Calculated properties

Task: estimate the rev-vdW-DF2 result for the reaction SiH3CH3* → CH3* + SiH3* on Si-terminated MnP-type RhSi(011) (axes b < a < c) precovered with 12.6 Si per nm² (1.58 nm² cell) (remark: the search may have missed a lower arrangement of the layer).
Answer: d(C–Si) at the transition state for the bond being cleaved 2.25 angstrom, magnitude of the TS imaginary frequency with the slab atoms held fixed 329 cm^-1, net charge on the adsorbate at the saddle point (Bader partitioning) -0.07 e and zero-point vibrational energy correction to the forward reaction barrier -0.04 eV